Computed values

We ran r2SCAN on monoclinic AcCoN3 (space group C2/m) and found that its field gradient Vzz (Co) is 3.88 ×10²¹ V/m², its field gradient's asymmetry (Co) is 0.17, its quadrupole coupling size (Co) is 39.4 MHz, its highest NQR line (Co) is 8.41 MHz, its field gradient Vzz (Ac) is -22.6 ×10²¹ V/m² and its field gradient's asymmetry (Ac) is 0.31.

We ran r²SCAN+rVV10 on Rb2NaYbBr6 (space group Fm-3m) and found that its quadrupole coupling size (Na) is 0.039 MHz, its highest NQR line (Na) is 0.019 MHz, its field gradient Vzz (Br) is 8.77 ×10²¹ V/m², its field gradient's asymmetry (Br) is 0.24, its quadrupole coupling size (Br) is 65.5 MHz and its highest NQR line (Br) is 33.0 MHz.